Computed values

ZrTaS4(001) (space group P2/m) was studied in r²SCAN+rVV10, where its surface energy σ equals 0.19 J/m².

Within DFT (r2SCAN), MgWRu2(110) (space group Fm-3m) is found to have a surface energy σ of 2.64 J/m².